Simulation summary

Within AM05, cadmium at the palladium position (site 3 of 3) in monoclinic intermetallic FePd$_{3}$ in C2/m (1 out of 24) is found to have a DOS near E$_{F}$ (about ±0.4 eV) of 0.862 states/eV per atom, a spin polarization ratio near the Fermi energy of -47.41 %, a total spin moment per cell of 32.8 μB and a largest local magnetic moment (spin contribution) of 3.341 μB.
AgAlSiTe3Se in P1 was studied in MACE-MPA-0 (machine-learned potential), where its G$_{Hill}$ equals 15.39 GPa, its Young's modulus (Voigt–Reuss–Hill average) equals 39.30 GPa, its Γ-point frequency of the computational cell's topmost phonon branch equals 351.7 cm-1, its ΔE$_{mix}$ vs. I$\bar{4}$ AgAlSiTe$_{4}$ and I$\bar{4}$ AgAlSiSe$_{4}$ equals 6.701 meV per atom, its VRH Poisson's ratio equals 0.277 and its polycrystalline longitudinal elastic wave velocity v$_{l}$ equals 3.193 km/s.
The (10-10) surface of ScTiIr in P-62m (9.4 Å film) was studied in r2SCAN+SOC, where its WF equals 3.41 eV.
monoclinic VH$_{4}$O$_{2}$ICl in Cm was studied in AM05 (remark: not the ground state), where its magnetic moment equals 0.33 μB/atom.
The neutral sulfur vacancy (site 2 of 5) in trigonal ordered Hf$_{0.8}$Zr$_{0.2}$S$_{2}$ in P$\bar{3}$m1 (pure-element reservoirs, 60-atom supercell) was studied in rVV10, where its E$_{form}$ equals 4.29 eV.
the monoclinic Cu$_{2}$HfSSe$_{2}$ (001) surface in C2/m (13.3 Å thin film) was studied in r2SCAN+D3(BJ), where its electron affinity (EA) equals 3.74 eV.
monoclinic sodium lithium hafnium oxide (Na$_{2}$Li$_{2}$HfO$_{4}$) in C2/m was studied in DFT-PBEsol, where its bulk modulus B$_{0}$ equals 74 GPa.
the tetragonal intermetallic CaMgAu$_{2}$ (110) surface in P4/mmm (12.1 Å thin film) was studied in DFT-PBEsol, where its surface formation energy equals 0.79 J/m2.
Within DFT (r2SCAN), orthorhombic intermetallic Ni$_{4}$CuRhAl$_{8}$ in Cmmm is found to have an average volume per atom of 13.5 A^3/atom.
Within mBEEF, the tetragonal PbClI (100) surface in P4/nmm (11.8 Å thin film) is found to have a calculated minimum vertical band gap of 2.978 eV.
The (110) surface of monoclinic yttrium copper silicide (YCuSi$_{3}$) in P2/m (8.4 Å thin film) was studied in DFT-PBEsol, where its WF equals 4.02 eV.
The neutral hydrogen interstitial in trigonal rubidium lithium palladium fluoride (RbLiPdF$_{6}$) in P312 (supercell size: 27 atoms) was studied in DFT-PBEsol, where its total spin moment per cell equals 1 μB and its largest local magnetic moment (spin contribution) equals 0.584 μB.